First-principles data

Task: estimate the PBEsol result for MnHgCl2 (C2/m) (+0.8% biaxial strain in the (010) plane).
Answer: perpendicular strain ε<sub>⊥</sub> along the (010) normal -0.253 %

Task: estimate the r2SCAN result for Au<sub>2</sub>AgNiIn<sub>2</sub> intermetallic (C2) (+3% biaxial strain in the (010) plane).
Answer: perpendicular strain ε<sub>⊥</sub> along the (010) normal -4.224 %